First-principles data

At the PBE+D3(BJ) level, NbWS2Te2 (space group Pm) (remark: doubtful: the cell and its end members may not have kept one structure) shows a mixing enthalpy with respect to R3m WSTe and R3m NbSTe of 0.828 meV atom⁻¹.